Sc6Rh7Al16 [Fm-3m], (100) surface, ending in 4 Al over 4 Al and Sc by r2SCAN => workfunction 3.86 eV
rhombohedral CaSc3B4O12(11-20) surface [R32, no. 155], 4 O termination above 2 Sc by r2SCAN => workfunction 6.62 eV
zinc-blende Sn0.5Ge0.5(111) surface, Sn termination above Ge by r2SCAN => workfunction 4.49 eV
monoclinic ZnPd2Mg8(100) surface [C2/m, no. 12], half a layer of Zn termination above Mg by r2SCAN => workfunction 3.47 eV
FeNb3S6 [P6322], (10-10) surface, ending in FeNb2S4 over FeNb2S4 by r2SCAN => workfunction 4.53 eV
hexagonal ordered Ba0.5Sr0.5Ni2Ge(10-10) surface [P-6m2, no. 187], half a layer of Ge termination above BaNi2 by r2SCAN => workfunction 3.69 eV
hexagonal Fe4TmB(10-10) surface [P6/mmm, no. 191], FeB termination above 4 Fe by r2SCAN => workfunction 4.46 eV
ZrSi2-type hafnium digermanide(021) surface, Ge termination above Ge and Hf by r2SCAN => workfunction 4.65 eV
B2 AgYb(111) surface, Ag termination above Yb by r2SCAN => workfunction 3.41 eV
TiNiSi-type SnPdLa(001) surface, La termination above PdSn by r2SCAN => workfunction 2.99 eV
Cr2GeS4 [Fd-3m], (100) surface, ending in half a plane of Ge over 2 S by r2SCAN => workfunction 4.75 eV
tetragonal PdLaSiN(100) surface [P4/nmm, no. 129], PdLaSiN termination above PdLaSiN by r2SCAN => workfunction 2.97 eV
rhombohedral elemental antimony(10-11) surface, Sb termination above Sb by r2SCAN+rVV10 => workfunction 4.62 eV [expt.: Sb (R-3m): work function = 4.63 eV]
tetragonal Cu2SrAs2(103) surface [I4/mmm, no. 139], Cu termination above As by r2SCAN => workfunction 3.76 eV
tetragonal InPd5As(001) surface [P4/mmm, no. 123], half a layer of As termination above 2 Pd by r2SCAN => workfunction 5.17 eV
rhombohedral Zn3PtMg2(0001) surface [R-3m, no. 166], 3 Zn termination above Mg by r2SCAN => workfunction 4.65 eV
hexagonal SnAl2Au2(0001) surface [P6_3/mmc, no. 194], Au termination above Al by r2SCAN => workfunction 4.48 eV
monoclinic AgMg11Sr(110) surface [C2/m, no. 12], Mg termination above SrMg4 by r2SCAN => workfunction 3.42 eV
monoclinic Pd2Ca2Sb(001) surface [C2/c, no. 15], half a layer of Sb termination above Ca by r2SCAN => workfunction 3.45 eV
orthorhombic InNi2Pr(101) surface [Pmma, no. 51], Ni termination above In by r2SCAN => workfunction 4.20 eV
NaCl-type scandium monoarsenide(111) surface, half a layer of Sc termination above As by r2SCAN => workfunction 2.35 eV
awaruite (Ni3Fe), (100) surface plane, 2 Ni termination above FeNi by r2SCAN => workfunction 4.69 eV
rhombohedral Al7Cu2Ca3(0001) surface [R-3m, no. 166], half a layer of Al termination above Ca by r2SCAN => workfunction 2.91 eV
LaScGa2Al2 [P-3m1], (10-11) surface, ending in Sc over Ga by r2SCAN => workfunction 3.15 eV